Calculated properties

formula & symmetry & method & net magnetization [T] & Fermi-level spin polarization [%] \\
\hline
LaMg2Co9 & R-3m & r²SCAN & 0.98 & -64 \\